First-principles data

a-SiO2 with an OH site density of 4.1 sites/nm², reaction O-[C4H12NSi]* + MoO2Cl2 → O-MoOCl2(O[C4H12NSi])* at a full inhibitor layer of bis(dimethylamino)dimethylsilane (bound by SiMe2(NMe2)2 + H* → SiC4H12N* + C2H7N; 2.1 per nm²), less one molecule per cell,, supercell area 1.45 nm², p_gas = 10 Pa by transition-state theory on rev-vdW-DF2//r²SCAN+rVV10 (remark: not checked against measurements; from a constrained structure, not a true saddle; one patch of a glass that a learned potential made; the product can fall back, so it assumes a further step that takes 1 s; the reference layer relaxed to a lower form; the slab has a lower form; with estimated vibrations) => common logarithm of the net per-site reaction rate in s⁻¹ at 250 °C, competition from other reactions ignored -11.7, common logarithm of the net per-site reaction rate in s⁻¹ at 400 °C, competition from other reactions ignored -12.1, common logarithm of the net per-site reaction rate in s⁻¹ at 550 °C, competition from other reactions ignored -12.4